compound; system; theory; remark; ¹⁷O quadrupolar coupling constant C_Q [MHz]; η_Q
amorphous InGaZnO4 (cooled at 3 K/ps); O atom (bonded to 1 In and 2 Ga at 1.81 to 2.06 Å), defect-free, quenched sample 2; r2SCAN; "such values missed their lab check; a learned potential made the glass"; 4.84; 0.59